Calculations on Ge_C-S_C in cubic diamond (carbon) (charge -1, spin 1/2, about Cs symmetry, nucleus: S with 3 C at 1.71 to 1.97 Å and 1 Ge at 1.98 Å, part of the defect, 1.97 Å from the atom with the most spin) with PBEsol on HSE06 geometries (remark: the isotropic part lacks core polarization) yield an isotropic hyperfine parameter a for ³³S of 92.5 MHz and a ³³S anisotropic hf interaction constant b (A_parallel = a_iso + 2b) of 22.8 MHz. With DD-PBE0 on HSE06 geometries, we obtain for S on Ge's site next to interstitial O in diamond-cubic Ge in Fd-3m (at the measured lattice, charge +1, spin 1/2, about C1 symmetry, nucleus: S with 3 Ge at 2.34 to 2.47 Å, part of the defect, 2.88 Å from the atom with the most spin) (remark: the isotropic part lacks core polarization) an isotropic hyperfine parameter a for ³³S of 159 MHz and a ³³S anisotropic hf interaction constant b (A_parallel = a_iso + 2b) of 3.48 MHz. Calculations on the point defect S_O in rutile tin dioxide in P4_2/mnm, tetragonal (charge +1, spin 1/2, about C2v symmetry, nucleus: S with 3 Sn at 2.36 to 2.40 Å, part of the defect and with the most spin) with HSE06 (remark: this charge is never the stable one; the isotropic part lacks core polarization) yield an isotropic hyperfine parameter a for ³³S of 31.4 MHz and a ³³S anisotropic hf interaction constant b (A_parallel = a_iso + 2b) of 78.9 MHz. With DD-PBE0 on HSE06 geometries, we obtain for N_O-S_O in wurtzite zinc oxide (charge 0, spin 1/2, about Cs symmetry, nucleus: S with 4 Zn at 2.25 to 2.29 Å, part of the defect, 3.15 Å from the atom with the most spin) (remark: the isotropic part lacks core polarization) an isotropic hyperfine parameter a for ³³S of 19.8 MHz and a ³³S anisotropic hf interaction constant b (A_parallel = a_iso + 2b) of 12.3 MHz. With r²SCAN on HSE06 geometries, we obtain for the point defect S_O in baddeleyite (zirconium dioxide) (charge +1, spin 1/2, on the O site with 3 Zr at a mean 2.09 Å, about C1 symmetry, nucleus: S with 2 O at 2.34 to 2.60 Å and 4 Zr at 2.45 to 2.94 Å, part of the defect and with the most spin) (remark: this charge is never the stable one; the isotropic part lacks core polarization) an isotropic hyperfine parameter a for ³³S of 50.1 MHz and a ³³S anisotropic hf interaction constant b (A_parallel = a_iso + 2b) of 56.2 MHz. With PBEsol on HSE06 geometries, we obtain for B_Si-S_O in alpha-quartz silica in P3_221, trigonal (charge 0, spin 1/2, about C1 symmetry, nucleus: S with 1 Si at 2.09 Å, part of the defect and with the most spin) (remark: the isotropic part lacks core polarization) an isotropic hyperfine parameter a for ³³S of 11.2 MHz and a ³³S anisotropic hf interaction constant b (A_parallel = a_iso + 2b) of 78.6 MHz. With HSE06, we obtain for the point defect S_O in α-quartz germania (charge +1, spin 1/2, about C1 symmetry, nucleus: S with 2 Ge at 2.26 to 2.28 Å, part of the defect and with the most spin) (remark: a lower, rearranged state exists; the isotropic part lacks core polarization) an isotropic hyperfine parameter a for ³³S of 20.6 MHz and a ³³S anisotropic hf interaction constant b (A_parallel = a_iso + 2b) of 82.8 MHz. With r²SCAN on HSE06 geometries, we obtain for S on C's site next to S on C's site in 4H-SiC in P63mc (4H polytype, charge +1, spin 1/2, on the hexagonal site of C and the quasi-cubic site of C, about Cs symmetry, nucleus: S with 4 Si at 2.12 to 2.29 Å, part of the defect, 2.29 Å from the atom with the most spin) (remark: the isotropic part lacks core polarization) an isotropic hyperfine parameter a for ³³S of 44.0 MHz and a ³³S anisotropic hf interaction constant b (A_parallel = a_iso + 2b) of 0.93 MHz.